1. Na₂SSeSr (space group P3m1, #156), superlattice, 1/1 stacking: PET-OMat-S (machine-learned potential) modulus of rigidity (Hill average) 20.21 GPa, VRH Young's modulus 50.35 GPa, maximum zone-centre phonon frequency ω_max of the modelled cell 202.2 1/cm, Poisson's ratio ν_H in the Hill approximation 0.245, speed of sound (longitudinal, polycrystalline) 4.438 km s⁻¹, transverse elastic wave velocity in the polycrystal 2.578 km s⁻¹
2. O₈PSc₂V (space group I4̄m2, #119), superlattice, 1/1 stacking: CHGNet 0.3.0 (machine-learned potential) modulus of rigidity (Hill average) 46.84 GPa, VRH Young's modulus 127.9 GPa, maximum zone-centre phonon frequency ω_max of the modelled cell 972.2 1/cm, Poisson's ratio ν_H in the Hill approximation 0.365, speed of sound (longitudinal, polycrystalline) 7.818 km s⁻¹, transverse elastic wave velocity in the polycrystal 3.599 km s⁻¹
3. CoNiCu₂ intermetallic (space group Imm2, #44): PET-OMat-S (machine-learned potential) modulus of rigidity (Hill average) 66.88 GPa, VRH Young's modulus 177.5 GPa, Poisson's ratio ν_H in the Hill approximation 0.327, speed of sound (longitudinal, polycrystalline) 5.371 km s⁻¹, transverse elastic wave velocity in the polycrystal 2.725 km s⁻¹, elastic-constant Debye temperature T_D 405.5 K
4. zinc blende SiSn: vdW-DF-C09 modulus of rigidity (Hill average) 34.89 GPa, VRH Young's modulus 86.44 GPa, elastic tensor component C44 44.20 GPa, transverse elastic wave velocity in the polycrystal 2.813 km s⁻¹, elastic-constant Debye temperature T_D 307.1 K
5. potassium titanium oxide KTiO₃ (space group C2/m, #12): PBEsol modulus of rigidity (Hill average) 52.14 GPa, VRH Young's modulus 135.2 GPa, maximum zone-centre phonon frequency ω_max of the modelled cell 908.8 1/cm, Poisson's ratio ν_H in the Hill approximation 0.296, speed of sound (longitudinal, polycrystalline) 6.997 km s⁻¹, transverse elastic wave velocity in the polycrystal 3.763 km s⁻¹
6. Mn₅Fe intermetallic (space group Cmmm, #65): MEAM (force field) modulus of rigidity (Hill average) 41.49 GPa, VRH Young's modulus 113.3 GPa, maximum zone-centre phonon frequency ω_max of the modelled cell 201.9 1/cm, Poisson's ratio ν_H in the Hill approximation 0.366, speed of sound (longitudinal, polycrystalline) 5.152 km s⁻¹, transverse elastic wave velocity in the polycrystal 2.368 km s⁻¹
7. MoW intermetallic (space group P4/nmm, #129), superlattice, 2/2 stacking: PET-OMAD-S (machine-learned potential) modulus of rigidity (Hill average) 107.1 GPa, VRH Young's modulus 284.8 GPa, Poisson's ratio ν_H in the Hill approximation 0.329, speed of sound (longitudinal, polycrystalline) 5.304 km s⁻¹, transverse elastic wave velocity in the polycrystal 2.675 km s⁻¹, elastic-constant Debye temperature T_D 358.0 K
8. Pd₂AlGa intermetallic (space group P4/mmm, #123), superlattice, 2/2 stacking: PET-OMat-S (machine-learned potential) modulus of rigidity (Hill average) 36.79 GPa, VRH Young's modulus 101.2 GPa, Poisson's ratio ν_H in the Hill approximation 0.375, speed of sound (longitudinal, polycrystalline) 4.617 km s⁻¹, transverse elastic wave velocity in the polycrystal 2.062 km s⁻¹, elastic-constant Debye temperature T_D 281.8 K